Compound	Space group	Functional	Result
LaY$_2$AlC	P4/mmm	r²SCAN	DOS(E$_F$) 0.29 per eV per atom
GdPa$_2$O$_6$	Immm	r²SCAN	DOS(E$_F$) 0.36 per eV per atom
NiIrAs	P4/nmm	HSE	computed band gap with SOC 0.00 eV
CaMg$_4$Ge$_3$	P4/mmm	r²SCAN	mean imaginary part of the interband dielectric function from 800 to 2500 nm 3.4
Sr$_2$ZnGe$_3$	P6$_3$/mmc	r²SCAN	resistivity × MFP, worst axis 305 ×10⁻¹⁶ Ω m²
BaOsO$_4$Br	C2/m	r²SCAN+rVV10	absolute value of the spin moment μ$_S$ at the Os site (SOC included) 0.28 μ_B
C$_3$H$_6$N$_{14}$O$_2$	P$\bar{1}$	r²SCAN+rVV10 shifted to the HSE06 gap	zero-frequency electronic refractive index 1.79; high-frequency dielectric constant ε$_∞$ 3.19; refractive index n (λ = 589 nm) 1.83; long-wavelength birefringence 0.360; Δn at 589 nm 0.392; Abbe number 26
Ca$_2$GaBi$_2$	Cmc2$_1$	r²SCAN+rVV10	DOS at the Fermi level (SOC included) 0.14 per eV per atom